Calculated properties

unsupported 6-cation-layer slab model of the rutile (P42/mnm) TiO$_2$ (101) surface, 2×1 cell, with 2 × (O replaced by 2 F) on each face per 50 Å² cell by r²SCAN+rVV10 (remark: not checked against measurements; these methods wrongly put other TiO2 phases below rutile) => energy relative to the bulk rutile (P42/mnm) phase and free HF and H2O at 0 K 24.9 meV per cation